First-principles data

compound; space group; functional; remark; formation energy referenced to the P4/mmm phases of MgHf2N3I and ZnHf2N3I [meV/atom]
Hf4I2MgN6Zn; I4/mmm; r2SCAN+SOC; doubtful: it includes the strain energy of another functional's geometry; -0.318